Computed values

formula  symmetry  functional  plasma frequency [eV]  root-mean-square Fermi velocity [×10⁵ m/s]  ρ0λ product [×10⁻¹⁶ Ω m²]  minimum plasma frequency [eV]  Drude plasma energy (maximum over directions) [eV]  resistivity scaling figure of merit ρλ for the best axis [×10⁻¹⁶ Ω m²]
Sr3PdSn3Ge2  P-62m, hexagonal  r²SCAN  3.87  6.43  22.7  3.33  4.12  20.6